Calculated properties

## Ir₃MnO₈ (R3̄m), uniaxial [112̄0] strain of +1%
rev-vdW-DF2 results
volume per atom: 11.7 Å^3/atom